## amorphous InGaZnO4 with 6.9 OH per nm², band of the symmetric Ga-C stretch of CH3 bonded to Ga (one mode per cell) at the reacting site before the step O-GaMe2* + H2O → O-GaMe(OH)* + CH4 (earlier: GaMe3 binds at O-H and loses Me as CH4), 1.2 nm² cell
rev-vdW-DF2 results
remark: one small patch, and a learned potential made the glass
mean length of the stretching bonds: 1.966 Å

## supported Sb_2 cluster on bare TiC(100), lowest form found, unreacted with the surface
r2SCAN+rVV10 results
remark: this method missed its lab check
binding energy per atom against isolated adatoms (positive if bound): 0.55 eV
energy to detach one atom as an isolated adatom: 1.11 eV
binding energy per atom against free atoms (positive if bound): 3.26 eV

## F⁻ cleavage of Si-C in SiF$_{3}$-CH$_{2}$Cl(aq), a cluster model of a low-κ film as made or after plasma, 3 further explicit waters, etchant at 1 mol/L, associative path
ωB97M-V/C-PCM//B3LYP-D4 results
remark: this method missed its lab check; the change with temperature is unreliable
log10 of the Eyring rate per bond in s⁻¹ (80 °C, 1 mol/L of etchant): -3.7

## HN(CH$_{3}$)$_{2}$ adsorbate on gamma-TiAl(110) (Al termination) precovered with C at 8.8 nm⁻², 1.37 nm² cell
rev-vdW-DF2 results
remark: the surface itself rearranges; the layer rearranges into a lower form than its reference; the layer has a lower arrangement that the search missed; may include a further rebuilding of the surface; the layer is metastable
shortest bond from adsorbate N to surface Al: 1.98 Å
C-N bond length within the adsorbate: 1.49 Å

## C (Fd$\bar{3}$m), nearest-neighbor $\mathrm{Ge_{C}}$–$\mathrm{V_{C}}$ pair, charge 0, spin 1, about D3d symmetry, nucleus: C with 4 C at 1.54 to 1.56 Å, 2.46 Å from the atom with the most spin, mean of 6 alike
PBEsol on HSE06 geometries results
isotropic ¹³C hyperfine coupling a: 4.31 MHz
axial ¹³C hyperfine coupling b (A∥ = a + 2b): 1.11 MHz
net spin on the atom (in its Voronoi cell): 0.015 electrons

## c-Si, nearest-neighbor $\mathrm{S_{Si}}$–$\mathrm{Sn_{Si}}$ pair, charge +1, spin 1/2, about C3v symmetry, nucleus: Si with 3 Si at 2.34 to 2.35 Å and 1 S at 2.41 Å, with the most spin, mean of 3 alike
HSE06 results
remark: probably depends on the cell's size; the isotropic part lacks core polarization
principal ²⁹Si hyperfine value (smallest in size): -15.6 MHz
principal ²⁹Si hyperfine value (middle in size): -15.7 MHz
principal ²⁹Si hyperfine value (largest in size): -53.8 MHz

## single Ga adatom on the Pd(111) surface
transition-state theory on RPBE with PBEsol's prefactor results
remark: the same calculation in r2SCAN+rVV10 missed its lab check on barriers; the slab's magnetism may be an artefact; only a scale, as the barrier is under 3 kT
rate per path of hopping in the easiest direction (400 °C): 2e+11 s⁻¹

## amorphous-phase In$_{2}$O$_{3}$, O atom (bonded to 4 In; 3.31 Å from the defect) at an O vacancy (charge 0; the missing O was bonded to 4 In; nearest metals In at 1.7 Å, In at 2.0 Å, In at 2.3 Å, In at 2.7 Å and In at 3.4 Å)
LAK on r2SCAN geometries results
remark: such values missed their lab check; a learned potential made the glass
quadrupole coupling C_Q of ¹⁷O: 2.23 MHz

## WC (P$\bar{6}$m2), one Br atom captured by the C monovacancy, Br next to 6 W and 8 C
r²SCAN results
remark: not checked against measurements; the small cell strains the interstitial, raising its energy
binding energy of interstitial Br to the vacancy (positive if they attract, without zero-point energy): 7.57 eV
binding energy of interstitial Br to the vacancy (positive if they attract, with zero-point energy): 7.56 eV

## low quartz (SiO$_{2}$), nearest-neighbor $\mathrm{C_{Si}}$–$\mathrm{Ga_{Si}}$ pair, in its lowest form at each charge
DD-r2SCAN results
remark: not checked against measurements
relaxation volume (charge 0): 0.4 Å³

## hydroxylated monoclinic HfO2(001), with 7.6 bridging OH per nm², then modified (OH replaced by Br: 0.9 per nm²), recoil ejection of Br from the surface, kick along the outward normal to the Br atom, which has 1 Br-Hf bond to the surface and is outermost, 1.06 nm² cell at 0 K, one trajectory after a recoil of 5.766 eV
r2SCAN molecular dynamics results
gain in potential energy (at 14.8 fs): 0.42 eV
gain in potential energy (at 28.3 fs): 1.00 eV
gain in potential energy (at 43.3 fs): 1.60 eV
gain in potential energy (at 59.8 fs): 2.13 eV
gain in potential energy (at 77.8 fs): 2.58 eV

## single oxygen vacancy near the interface between (100)-oriented orthorhombic Hf$_{0.5}$Zr$_{0.5}$O$_{2}$ and the amorphous Al$_{2}$O$_{3}$ beneath it, 5.8 Å into the orthorhombic Hf0.5Zr0.5O2 from interface 2, at a site bonded to 2 Hf + 1 Zr
HISS results
remark: one site in one model; the same calculation in HSE06 missed its lab check
effective correlation energy U (charge +1): 0.45 eV

## the reaction MoCp2* → Mo(Cp)* + (Cp)* on Mo/Si-terminated tetragonal MoSi2(110)
r2SCAN+rVV10//rev-vdW-DF2 results
remark: the same calculation in rev-vdW-DF2 missed its lab check
activation barrier from the adsorbed reactant: 0.72 eV

## bare ZrN(100), ordered monolayer of the phosphonic acid C18H39O3P (R-PO(OH)2 → RPO3H* + ½ H2, R = octadecyl)
r2SCAN+rVV10 on rev-vdW-DF2 geometries results
remark: this kind of calculation missed its lab check
packing density with the lowest energy per molecule (out of 3.18, 3.82 and 4.77): 3.82 molecules/nm²

## clean rutile TiO$_{2}$ (110) surface, ordered monolayer of the amine C4H11N (R-NH2 → RNH2*, R = butyl), 3.49 molecules per nm², 2 per cell
optB88-vdW on rev-vdW-DF2 geometries results
remark: this kind of calculation missed its lab check; sensitive to the slab's thickness; such changes were mostly too negative
change in work function on coating (the step in the vacuum level, with no band bending): -2.08 eV

## (0001)-oriented β-Si$_{3}$N$_{4}$ with surface concentrations of 6.0 × 10¹⁴ NH$_{2}$/cm² and 6.0 × 10¹⁴ NH/cm², intact adsorbed Hf(NEt2)4, coverage 0.67 per nm²
r2SCAN on r2SCAN+rVV10 geometries results
shift of the vacuum level by the adsorbate (relative to the adsorbate-free surface): 0.04 eV